Q: What does optB86b-vdW give for a bilayer of α-In2Se3-type In2S3 (fourfold side down) on α-In2Se3-type In2S3 (fourfold side up) in AcBbA BaAcB stacking (registry given bottom first, anions in caps) (remark: not checked against measurements; a layer's own planes slip at some shifts, so it may keep its form only by symmetry; sensitive to the choice of valence shells)?
A: The interlayer spacing d (between the facing atomic planes) is 3.000 Å.

Task: estimate the DFT (LDA) result for two-layer HfS₂ with antiparallel alignment and atomic planes ordered AbC AcB from bottom to top (registry given bottom first, anions in caps) (remark: not checked against measurements).
Answer: interlayer spacing d (between the facing atomic planes) 2.891 Å, potential step (top vacuum minus bottom vacuum) 70.4 mV, interlayer shear mode frequency in the rigid-layer approximation 13.2 cm-1, rigid-layer compressional mode frequency 32.7 cm-1 and average electrostatic potential at the top-layer atoms relative to the bottom-layer atoms 56.3 mV

Task: estimate the rev-vdW-DF2 result for a parallel bilayer of WSi2N4 on MoSi2N4 in AbBcBbA BcCaCcB stacking (sites lettered from the bottom, anions in capitals, strained to a common lattice) (remark: not checked against measurements; sensitive to the choice of valence shells).
Answer: interlayer spacing d (between the facing atomic planes) 2.997 Å

Q: What does r2SCAN+rVV10 give for bilayer InSe (parallel, AbbA BccB stacking) (+4% in-plane biaxial strain, sites labeled bottom to top, uppercase for anions and lowercase for cations) (remark: not checked against measurements)?
A: The interlayer spacing d (between the facing atomic planes) is 3.026 Å, the potential step (top vacuum minus bottom vacuum) is 28.2 mV, the interlayer shear mode frequency in the rigid-layer approximation is 14.5 cm-1, the rigid-layer compressional mode frequency is 23.7 cm-1, the average electrostatic potential at the top-layer atoms relative to the bottom-layer atoms is 26.4 mV and the interlayer charge transfer (electrons moved from the lower to the upper layer) is -0.18 ×10¹² cm⁻².

Task: estimate the r2SCAN+rVV10 result for a parallel heterobilayer of PtSe₂ on HfS₂ with AbC AbC stacking (anion positions in capital letters, lowest plane first, strained to remove the lattice mismatch) (remark: not checked against measurements).
Answer: interlayer spacing d (between the facing atomic planes) 3.054 Å, potential step (top vacuum minus bottom vacuum) -45.1 mV, interlayer shear mode frequency in the rigid-layer approximation 15.6 cm-1, rigid-layer compressional mode frequency 27.1 cm-1 and interlayer charge transfer (electrons moved from the lower to the upper layer) 1.38 ×10¹² cm⁻²

Task: estimate the r2SCAN+rVV10 result for the AbBcA BaCcB structure of bilayer α-In₂Se₃ with octahedral sides in and tetrahedral sides out (-4% in-plane biaxial strain, sites labeled bottom to top, uppercase for anions and lowercase for cations) (remark: not checked against measurements; a layer's own planes slip at some shifts, so it may keep its form only by symmetry).
Answer: interlayer spacing d (between the facing atomic planes) 3.151 Å, potential step (top vacuum minus bottom vacuum) 12.7 mV, interlayer shear mode frequency in the rigid-layer approximation 11.1 cm-1, rigid-layer compressional mode frequency 20.9 cm-1, average electrostatic potential at the top-layer atoms relative to the bottom-layer atoms 13.0 mV and interlayer charge transfer (electrons moved from the lower to the upper layer) -0.40 ×10¹² cm⁻²